Calculated properties

Formula & Space group & Functional & Result \\
\hline
CoNi2B & Pnma & DFT (r2SCAN) & shear modulus 89 GPa; elastic modulus 237 GPa \\
Ba2Sc2Te5 & Pnma & DFT (r2SCAN) & calculated density 5.47 g/cm3; E_hull (compound itself excluded from the hull) 86 meV per atom; E_coh per atom 4.28 eV atom⁻¹ \\
(061)-oriented CoPd surface & Cmcm & DFT (r2SCAN) & workfunction 4.62 eV \\
ZrNbO4 & P-42_1m & r2SCAN+DMFT at 600 K, paramagnetic & largest DMFT instantaneous on-site magnetic moment (z component) 1.38 μB; maximum persistent local moment μ_loc (one Cartesian component, paramagnetic DMFT) 0.00 μB \\